Crystal; Symmetry; Case; Functional; Result
tetragonal Zr2PdNiCu2Ga2; P-4m2, #115; Va(Cu)^{×} (8-fold site), relative to the pure elements, supercell of 32 atoms; DFT (PBEsol); formation energy -0.02 eV
trigonal nickel diselenide; P-3m1, #164; two-dimensional crystal, thickness of 5 layers; optB86b-vdW; cleavage energy 0.71 J/m²
cubic CaMgAl4; F-43m, #216; Va(Al)^{×}, periodic cell with 48 atoms; DFT (r2SCAN); density of states within about 0.4 eV of the Fermi level 0.477 states/eV per atom
orthorhombic CaCu2As2; Cmme, #67; Ag(Cu) (5-fold site), 1 of 12 replaced; r²SCAN+rVV10; substitution energy 0.67 eV